Formula & Symmetry & Theory & Calculated bandgap energy [eV] \\
\hline
orthorhombic K$_{2}$Se$_{2}$ & Cmce & r2SCAN+rVV10 & 1.81 \\
orthorhombic Br$_{4}$S & Pmmn & HSE06 & 1.82 \\